DFT results

* Cu2ScAlSe4 (space group I-42m), +1.5% biaxial strain in the (001) plane: r²SCAN lattice constant a 5.847 Å, lattice constant c 10.78 Å, density 4.642 g/cm³, mean distance to the nearest neighbour 2.437 Å, shortest distance from Sc to its first shell of neighbours 2.598 Å, longest distance from Sc to its first shell of neighbours 2.598 Å
* rutile-type O2Zr, at 6 GPa: r²SCAN lattice constant a 4.817 Å, lattice constant c 3.243 Å, density 5.438 g/cm³, mean distance to the nearest neighbour 2.081 Å, shortest distance from O to its first shell of neighbours 2.081 Å, longest distance from O to its first shell of neighbours 2.094 Å [experiment: O2Zr (phase not stated) at ambient pressure: density 5.8 g/cm³ (fused material)]